| crystal | case | method | remark | closest approach of the molecule's Hf to any surface O atom [angstrom] | closest approach of the molecule's O to any surface H atom [angstrom] | maximum Hf-O bond strain in the molecule on adsorption [%] | sum of the Bader net atomic charges over the adsorbed molecule [e] |
|---|---|---|---|---|---|---|---|
| amorphous SiO2 surface with an OH density of 4.1 nm⁻² | tetraisopropoxohafnium adsorbed, slab cell with a surface area of 1.45 nm² | r2SCAN+rVV10 | one patch of a glass that a learned potential made; the slab has a lower form | 2.40 | 1.46 | 5 | 0.12 |